compound	symmetry	system	theory	result
Ag2F6GaLi	P2_1/c, no. 14	-	r2SCAN	formation energy -2.31 eV/atom
As2CdO6	P-31m, no. 162	gap: G0W0, wavelength: 589, thickness: 500	r2SCAN+rVV10 with independent particles and G0W0's gap	spread of the absorption onset energy E_onset between polarisations 0.23 eV; optical absorption coefficient α at 589 nm 0.00 per μm; theoretical maximum solar cell efficiency for a film 500 nm thick 0.0 %; high-frequency dielectric constant ε∞ in the independent-particle approximation 3.46; Abbe number Vd 57.6
Al2GeTe2	P3m1, no. 156	-	r2SCAN+rVV10	formation energy -0.37 eV/atom
Fe2Ti3O8	P43212	-	r2SCAN+U	compression modulus 132 GPa
(10-1)-oriented BiO6Sr2Ta surface	P2_1/c, no. 14	-	r2SCAN	surface energy 0.72 J/m²
TaNbSb	P4/nmm	-	r2SCAN	magnetization M 0.00 μB per atom
(10-14)-oriented Sc2SiTe surface	R-3m, no. 166	-	the study of adsorption in BEEF-vdW (on RPBE's structures)	σ_BEEF-vdW(ΔE_ads(O)) 0.32 eV
ThCN	C2/m	neutral N vacancy, N-rich	r2SCAN	defect formation enthalpy ΔHf 3.88 eV